DFT results

## CdHgS2 (space group P-4m2), 2 + 2 superlattice
DFT-PBEsol results
volume: 25.0 Å³ per atom

## WPtRu (space group P4/nmm), on the lattice of WPtCu
HISS+SOC results
density of states within about 0.2 eV of the Fermi level: 0.505 states/eV per atom

## ZrZnAl₂ (space group P4/mmm), keeping the ZrAuAl₂ lattice
DFT-PBEsol results
remark: without LO-TO splitting
highest zone-center phonon frequency: 313 cm⁻¹

## V₂Cr₃ (space group I4/mmm), biaxially strained by +0.5% in the (110) plane
DFT-r2SCAN results
remark: without LO-TO splitting
highest zone-center phonon frequency: 341 cm⁻¹

## CrSe₂ (chromium diselenide) (space group Pa3̄)
HISS results
volume: 19.3 Å³ per atom

## WPtCu (space group P4/nmm)
DFT-PBEsol results
elastic constant C33: 310.6 GPa
elastic constant C44: 113.2 GPa
Poisson's ratio (Hill average): 0.322
longitudinal speed of sound in a polycrystal: 4.683 km/s
transverse speed of sound in a polycrystal: 2.401 km/s
elastic Debye temperature: 332.3 K

## ordered Mg₂Si₀.₅Ge₀.₅O₄ (space group F4̄3m)
DFT (LDA) results
calculated band gap: 4.16 eV

## RhAu2Zn4 (space group I4/mmm)
DFT-PBEsol results
resistivity at 300 K: 16.3 μΩ cm

## CoIn₂Cu (space group P4/mmm)
DFT-PBEsol results
remark: not the ground state
lowest optical phonon at the zone centre (negative if imaginary): 102.4 cm⁻¹

## ordered MgS₀.₂Te₀.₈ (space group R3m)
DFT-r2SCAN results
mean electron effective mass: 0.28 electron masses

## MgSe (magnesium selenide) (space group P4₂/mnm), biaxially strained by +1.6% in the (100) plane
DFT-PBEsol results
energy relative to the unstrained cell: 0.587 meV/atom
mean in-plane stress, positive in tension: 0.275 GPa

## chalcopyrite copper indium telluride, +5.4% shear, axes [110] and [001]
DFT-r2SCAN results
remark: without LO-TO splitting
highest zone-center phonon frequency: 172 cm⁻¹

## ordered PbZnS₁.₅Te₀.₅ (space group Pm), keeping the Pb₂Cd₂S₃Te lattice
DFT-PBEsol results
lowest optical phonon at the zone centre (negative if imaginary): 31.55 cm⁻¹

## Ba4N2ClI (space group R-3m)
PET-OMat-S (machine-learned potential) results
remark: without LO-TO splitting
highest zone-center phonon frequency: 365 cm⁻¹

## HfNbInAl (space group P4mm)
WC+SOC results
calculated band gap: 0.00 eV

## Ca₃YLu₂Rh₆ (space group Cmmm)
DFT-r2SCAN results
volume: 19.4 Å³ per atom

## ordered Cs₀.₅RbK₀.₅AuBi (space group Pm)
mBEEF results
volume: 41.6 Å³ per atom

## Hf₂Mn (space group I4/mmm)
DFT-PBEsol results
volume: 17.2 Å³ per atom

## TaW₃C₂N₂ (space group P3m1)
PET-OMAD-S (machine-learned potential) results
remark: without LO-TO splitting
highest zone-center phonon frequency: 694 cm⁻¹

## InB₃N₄ (space group P4̄3m), at a pressure of 6 GPa
DFT-r2SCAN results
remark: without LO-TO splitting
highest zone-center phonon frequency: 1038 cm⁻¹

## Sc₂ZnAg (space group Fm3̄m)
DFT-r2SCAN results
volume: 19.3 Å³ per atom

## ordered Ga₀.₂Al₀.₈P₀.₈Sb₀.₂ (space group R3m)
PET-OMat-S (machine-learned potential) results
formation energy: -0.44 eV per atom

## CuInGeO₄ (space group I4̄)
DFT-PBEsol results
density of states within about 0.2 eV of the Fermi level: 0.630 states/eV per atom

## Sr₄AsBiO (space group I4mm)
HISS results
calculated band gap: 1.93 eV

## KNa₂CdH₅ (space group Immm), keeping the KNa₂MgH₅ lattice
DFT-r2SCAN results
remark: without LO-TO splitting
highest zone-center phonon frequency: 1516 cm⁻¹

## La₆N₂O₂SeS₃ (space group Cm)
DFT-PBEsol results
calculated band gap: 1.84 eV

## wurtzite ZnO (space group P63mc), +3% shear strain between [0001] and [11-20]
DFT-r2SCAN results
energy relative to the unstrained cell: 1.299 meV/atom
shear stress: 1.149 GPa

## ordered Mg₀.₂₅Hg₀.₁₂₅Zn₀.₆₂₅S (space group P3m1)
HISS results
volume: 21.0 Å³ per atom

## LiCa2NSe (space group P4/mmm)
MACE-MPA-0 (machine-learned potential) results
volume: 18.6 Å³ per atom

## AgPd (space group P4/mmm), (3,3) superlattice
DFT-PBEsol results
volume: 15.5 Å³ per atom

## MoNiCu (space group P6̄m2)
DFT-HSE06 results
calculated band gap: 0.00 eV

## AgSn₅ (space group Cmmm)
DFT (LDA) results
calculated band gap: 0.00 eV